DFT results

amorphous SiO₂ surface carrying 4.1 × 10¹⁴ OH/cm², band of the bend of OH bonded to Si (the highest in wavenumber of 4 such; one mode per cell) at the reacting site before the step O-H* + SiMe3(NMe2) → O-SiMe2(NMe2)* + CH4, computational cell 1.5 nm² in area
functional: r2SCAN+rVV10
remark: not checked against measurements; one small patch, and a learned potential made the glass
out-of-plane IR intensity per cell: 29 km/mol

otherwise hydrogen-covered silicon (110) face, band of the bend of SiH bonded to three Si (6 modes per cell) at the reacting site before the step SiHCl3(g) → SiHCl2* + Cl* (at two bonded surface atoms (bare Si and bare Si)), computational cell 1.3 nm² in area
functional: PBEsol
remark: not checked against measurements; rough, from few k-points
infrared intensity per cell, sum of the two in-plane polarizations: 1600 km/mol